Computed values

Within r²SCAN+rVV10, a surface O atom (bonded to Al, and to Hf of the adsorbate; level with the adsorbate-free surface's top heavy atom) beside the adsorbed product of the step O-H* + Hf(NEtMe)4 → O-Hf(NEtMe)3* + HNEtMe on hydroxylated α-Al2O3(0001), with 5.1 terminal OH and 5.1 bridging OH per nm² (coverage 0.73 per nm²) (remark: the product may have lower forms) is found to have an O–Al bond length of 1.68 angstrom and a distance from surface O to the bonded Hf atom of the adsorbate of 1.95 angstrom.